Calculated properties

tetragonal NbAl3 (I4/mmm, tetragonal), bound Cl–vacancy pair, with the vacancy on the Al site,, the lowest of the inequivalent Al sites / RPBE on rescaled r2SCAN geometries (remark: not checked against measurements) / common logarithm of the vacancy content per matrix atom that puts half of the Cl in Cl–vacancy complexes at 100 °C: -54.8 / common logarithm of the vacancy content per matrix atom that puts half of the Cl in Cl–vacancy complexes at 400 °C: -30.5 / common logarithm of the vacancy content per matrix atom that puts half of the Cl in Cl–vacancy complexes at 800 °C: -19.2
tetragonal TiAlN2 (I4_1/amd, tetragonal), bound Cl–vacancy pair, with the vacancy on the N site, / RPBE on rescaled r2SCAN geometries (remark: not checked against measurements; the small cell strains the interstitial, raising its energy) / common logarithm of the vacancy content per matrix atom that puts half of the Cl in Cl–vacancy complexes at 100 °C: -76.4 / common logarithm of the vacancy content per matrix atom that puts half of the Cl in Cl–vacancy complexes at 400 °C: -42.2 / common logarithm of the vacancy content per matrix atom that puts half of the Cl in Cl–vacancy complexes at 800 °C: -26.3
TaSi2 (P6222), Cl trapped at a vacancy of Ta / RPBE on rescaled r2SCAN geometries (remark: not checked against measurements) / common logarithm of the vacancy content per matrix atom that puts half of the Cl in Cl–vacancy complexes at 100 °C: -53.8 / common logarithm of the vacancy content per matrix atom that puts half of the Cl in Cl–vacancy complexes at 400 °C: -30.1 / common logarithm of the vacancy content per matrix atom that puts half of the Cl in Cl–vacancy complexes at 800 °C: -19.1
CoSi (P213), Cl trapped at a vacancy of Si / PBEsol on rescaled r2SCAN geometries (remark: not checked against measurements; the small cell strains the interstitial, raising its energy) / common logarithm of the vacancy content per matrix atom that puts half of the Cl in Cl–vacancy complexes at 100 °C: -95.6 / common logarithm of the vacancy content per matrix atom that puts half of the Cl in Cl–vacancy complexes at 400 °C: -53.2 / common logarithm of the vacancy content per matrix atom that puts half of the Cl in Cl–vacancy complexes at 800 °C: -33.5
cubic RuTi (Pm-3m, cubic), bound Cl–vacancy pair, with the vacancy on the Ti site, / PBEsol on rescaled r2SCAN geometries (remark: not checked against measurements) / common logarithm of the vacancy content per matrix atom that puts half of the Cl in Cl–vacancy complexes at 100 °C: -57.9 / common logarithm of the vacancy content per matrix atom that puts half of the Cl in Cl–vacancy complexes at 400 °C: -32.8 / common logarithm of the vacancy content per matrix atom that puts half of the Cl in Cl–vacancy complexes at 800 °C: -21.2